{"formula": "CuAl3As2Se2", "sg": "P-4m2", "xc": "r2SCAN", "percentage change in lattice constant a for a volume change of 1%": 0.32, "Δc/c (%) per 1% ΔV/V": 0.35}
{"formula": "Sr2MoO5", "sg": "C2/m", "xc": "r2SCAN", "electron polaron coupling constant α": 9.87, "dimensionless Fröhlich hole–phonon coupling constant": 9.40, "mean polar LO phonon energy [meV]": 37}
{"formula": "lithium trihydrogen selenite (Li(H2SeO3)(HSeO3))", "sg": "Pc", "xc": "r2SCAN", "remark": "signs depend on the cell's orientation", "piezoelectric constant d31 [pC/N]": 0.4, "piezoelectric constant d32 [pC/N]": -1.7, "piezoelectric constant d33 [pC/N]": 1.5, "piezoelectric constant d35 [pC/N]": -7.2}
{"formula": "perovskite praseodymium orthogallate", "xc": "r2SCAN", "maximum phonon frequency [cm^-1]": 701, "mean vibrational frequency [cm^-1]": 325, "equivalent Debye temperature for the first phonon frequency moment [K]": 624, "largest gap in the phonon spectrum [cm^-1]": 19, "ZPE [meV atom⁻¹]": 60.5, "isochoric specific heat capacity (298 K) [J/g·K]": 0.385}
{"formula": "VP2O7", "sg": "Fdd2", "case": "at 300 K", "xc": "r2SCAN+U", "lattice thermal conductivity [W/mK]": 2.9, "κ_L (isotopically pure) [W/mK]": 2.9, "polycrystalline lattice thermal conductivity (100 nm grain size) [W/mK]": 2.4, "phonon thermal diffusivity D_ph [mm²/s]": 1.4, "C_V [MJ/(m³ K)]": 2.02, "heat-capacity-weighted mean anharmonic linewidth relative to frequency (%)": 2.4}
{"formula": "Ga4SnSb2Se", "sg": "I-42m", "xc": "r2SCAN and r2SCAN+rVV10", "electronic contribution to the dielectric constant": 15.4, "vibrational part of the static dielectric constant": 2.62, "refractive index n": 3.93, "linear birefringence": 0.112, "reflectance R (hν < E_g)": 0.353, "electronic dipole polarizability [Å³ per formula unit]": 43.4}
{"formula": "SrCrP2O7", "sg": "P2_1/c", "case": "for T = 600 K", "xc": "r2SCAN+U", "κ_L along a [W/mK]": 1.3, "κ_lat (b axis) [W/mK]": 1.7, "lattice thermal conductivity along the c axis [W/mK]": 1.6}
{"formula": "Sr2ZnRhO6", "sg": "P2_1/c", "xc": "r2SCAN", "remark": "may be too low, without LO-TO splitting", "maximum phonon frequency [cm^-1]": 713}
{"formula": "ScNbSi2O8", "sg": "I-4m2", "case": "n-type carriers", "xc": "r2SCAN + spin-orbit coupling", "thermoelectric power (TEP) at 900 K with doping of 1e+18 per cubic centimetre [μV/K]": -814, "thermoelectric power (TEP) at 900 K with doping of 1e+19 per cubic centimetre [μV/K]": -615, "thermoelectric power (TEP) at 900 K with doping of 1e+20 per cubic centimetre [μV/K]": -417, "thermoelectric power (TEP) at 900 K with doping of 1e+21 per cubic centimetre [μV/K]": -218}
{"formula": "CaZn13", "sg": "Fm-3c", "xc": "r2SCAN", "remark": "without LO-TO splitting", "maximum zone-center phonon frequency (no LO-TO splitting) [cm^-1]": 235}
{"formula": "SrZn(CO3)2", "sg": "R-3", "xc": "r2SCAN", "remark": "has imaginary modes", "maximum imaginary frequency in the phonon spectrum (given as negative) [cm^-1]": -16, "maximum phonon frequency [cm^-1]": 1560, "ω_LO,max at Γ [cm^-1]": 1560}
{"formula": "Y3CuSnS7", "sg": "P63", "case": "at 300 K", "xc": "r2SCAN", "frequency at 50% cumulative lattice thermal conductivity for 100 nm grains [cm^-1]": 41, "frequency at 90% cumulative lattice thermal conductivity for 100 nm grains [cm^-1]": 126}
{"formula": "boron nitride (BN)", "sg": "Fmm2", "case": "n-type carriers", "xc": "HSE06 + spin-orbit coupling", "maximum S²σ/τ at 300 K [×10¹⁰ W/(m K² s)]": 5.4, "maximum S²σ/τ at 600 K [×10¹⁰ W/(m K² s)]": 15, "maximum S²σ/τ at 900 K [×10¹⁰ W/(m K² s)]": 28}
{"formula": "Al2SiTe", "sg": "I-42d", "case": "for T = 600 K", "xc": "r2SCAN+rVV10", "median MFP of heat-carrying phonons [nm]": 87, "v_median of heat-carrying phonons [km s⁻¹]": 2.6, "median phonon lifetime (heat-carrying modes) [ps]": 33}
{"formula": "AgVP2S6", "sg": "P2/c", "xc": "r2SCAN+rVV10", "remark": "without LO-TO splitting", "maximum zone-center phonon frequency (no LO-TO splitting) [cm^-1]": 653}
{"formula": "CuNi3O4", "sg": "Cmmm", "xc": "r2SCAN+U", "formation energy relative to the convex hull [meV atom⁻¹]": 48, "calculated density [g/cm^3]": 6.79}